Within RPBE on r²SCAN+rVV10 geometries, a shorted capacitor of polar (Pca21) ZrO2 (001) between Ru(0001) electrodes (8 cation planes thick, hcp Ru strained to fit the film, abrupt single-domain model, polarization counted from cubic fluorite) (remark: the same calculation in r2SCAN+rVV10 missed its lab check; the electrode is strained by up to 5.5%; includes any change in the interface's bonding) is found to have an n-type SBH difference between polarization states (away from minus toward the electrode) of -0.45 eV.
Within spin-polarized r²SCAN+rVV10 on geometries relaxed without spin, a ferroelectric Pca2_1 ZrO2(001) film sandwiched between Ti-terminated TiN(111) electrodes under short-circuit conditions (8 cation planes thick, rock-salt TiN strained to fit the film, abrupt single-domain model, polarization counted from cubic fluorite, with 1 O added for each outermost cation at its top interface, at the top electrode) (remark: the same calculation in r2SCAN+rVV10 missed its lab check; includes any change in the interface's bonding) is found to have an n-type SBH difference between polarization states (away from minus toward the electrode) of 0.14 eV.
Within r²SCAN+rVV10, a shorted capacitor of polar (Pca21) ZrO2 (001) between Ta-ended TaN(111) electrodes (8 cation planes thick, rock-salt TaN strained to fit the film, abrupt single-domain model, polarization counted from cubic fluorite) (remark: this method missed its lab check; an electrode reconstructed; includes any change in the interface's bonding) is found to have an n-type SBH difference between polarization states (away from minus toward the electrode) of -0.76 eV and a λ_eff of -0.053 Å.
a shorted capacitor of polar (Pca21) Hf0.5Zr0.5O2 (001) between Ti-ended TiN(111) electrodes (8 cation planes thick, ordered alloy, rock-salt TiN strained to fit the film, abrupt single-domain model, polarization counted from cubic fluorite, with Ru in place of the metal of the electrode's first plane at its top interface, at the top electrode) was studied in r²SCAN+rVV10 (remark: this method missed its lab check; includes any change in the interface's bonding), where its n-type SBH difference between polarization states (away from minus toward the electrode) equals -1.34 eV and its λ_eff equals -0.103 Å.